First-principles data

HSE06 on r²SCAN geometries gives an O atom (bonded to 2 In and 2 Zn; 3.29 Å from the defect) at an O vacancy (charge +2; the missing O was bonded to 2 In and 2 Zn; nearest metals Zn at 1.8 Å, In at 2.6 Å, Zn at 2.6 Å, In at 2.7 Å and In at 3.4 Å) in amorphous multicomponent oxide with In, Ga and Zn cations in a mole ratio of 2:1:3 (remark: such values missed their lab check; a learned potential made the glass; includes a lasting rearrangement of the glass) a ¹⁷O quadrupolar coupling constant C_Q of -2.33 MHz.
r2SCAN predicts that an O atom (bonded to 3 Ga; 3.58 Å from the defect) at an O vacancy holding one H (charge -1; as H on metal; the missing O was bonded to 3 Ga; nearest metals Ga at 1.6 Å, Ga at 1.7 Å, Ga at 2.2 Å, Ga at 3.2 Å and Ga at 3.3 Å) in a-Ga-Zn-O (cation ratio Ga:Zn = 5:1) (remark: such values missed their lab check; a learned potential made the glass; metals trap two of the electrons) has a ¹⁷O quadrupolar coupling constant C_Q of -4.65 MHz and a quadrupolar asymmetry parameter ηQ of 0.62.
LAK on r²SCAN geometries gives an O atom (bonded to 3 Ga; 3.21 Å from the defect) at an O vacancy with one H 2.5 Å away (charge -1; as H on metal; the missing O was bonded to 2 In, 1 Ga and 1 Zn; the metals nearest to the vacant site are In at 1.8 Å, In at 1.9 Å, Ga at 2.3 Å, Zn at 2.5 Å and Zn at 3.7 Å) in amorphous multicomponent oxide with In, Ga and Zn cations in a mole ratio of 1:3:2 (remark: such values missed their lab check; a learned potential made the glass; metals trap two of the electrons, and in HSE06 such forms are almost never as stable as charge +1) a ¹⁷O quadrupolar coupling constant C_Q of 5.00 MHz.
HSE06 on r²SCAN geometries predicts that an O atom (bonded to 1 Ga and 3 Zn; 3.99 Å from the defect) at an O vacancy (charge 0; the missing O was bonded to 3 Ga; nearest metals Ga at 1.4 Å, Ga at 1.7 Å, Ga at 2.4 Å, Zn at 3.4 Å and Zn at 3.7 Å) in a-Ga-Zn-O (cation ratio Ga:Zn = 1:2) (remark: such values missed their lab check; a learned potential made the glass; includes a lasting rearrangement of the glass) has a ¹⁷O quadrupolar coupling constant C_Q of -3.19 MHz.
r²SCAN with semicore states predicts that an O atom (bonded to 2 In and 1 Ga at 1.88 to 2.20 Å) in amorphous In-Ga-Zn oxide (In:Ga:Zn = 2:1:2) (defect-free, quenched sample 6) (remark: such values missed their lab check; a learned potential made the glass) has a ¹⁷O quadrupolar coupling constant C_Q of 4.10 MHz.
r2SCAN predicts that an O atom (bonded to 1 In, 1 Ga and 1 Zn; 3.86 Å from the defect) at an O vacancy holding one H (charge +1; as H on metal; the missing O was bonded to 1 In and 2 Ga; nearest metals Ga at 2.0 Å, In at 2.1 Å, Ga at 2.2 Å, Ga at 3.1 Å and In at 3.6 Å) in amorphous In-Ga-Zn oxide (In:Ga:Zn = 1:4:1) (remark: such values missed their lab check; a learned potential made the glass) has a ¹⁷O quadrupolar coupling constant C_Q of 5.04 MHz and a quadrupolar asymmetry parameter ηQ of 0.66.
r2SCAN gives an O atom (bonded to 4 In; 2.48 Å from the defect) at an O vacancy (charge 0; the missing O was bonded to 3 In and 1 Zn; nearest metals In at 1.6 Å, Zn at 1.8 Å, In at 2.0 Å, In at 2.9 Å and In at 3.7 Å) in a-In-Zn-O (cation ratio In:Zn = 2:1) (remark: such values missed their lab check; a learned potential made the glass; includes a lasting rearrangement of the glass) a ¹⁷O quadrupolar coupling constant C_Q of -1.96 MHz and a quadrupolar asymmetry parameter ηQ of 0.30.
r²SCAN with semicore states gives an O atom (bonded to 1 In and 3 Zn at 1.93 to 2.11 Å) (the higher in coupling of 2 such) in amorphous In-Zn oxide (In:Zn = 1:1) (defect-free, quenched sample 5) (remark: such values missed their lab check; a learned potential made the glass) a ¹⁷O quadrupolar coupling constant C_Q of -1.48 MHz.